First-principles data

In2AlAsSb2 [I-4m2], +3% biaxial strain in the (001) plane
functional: TPSSh
calculated lowest direct bandgap: 0.370 eV

Ga<sub>5</sub>AlN<sub>6</sub> [Pmm2]
functional: GLLB-SC
calculated lowest direct bandgap: 3.429 eV